Calculated properties

When CaAgZn4 (space group F-43m) is calculated with r2SCAN, the ΔH_f is -0.18 eV/atom. We ran r2SCAN+rVV10 on C₁₆H₁₂BrN (space group #5) and found that its atomic volume is 10.3 A^3/atom.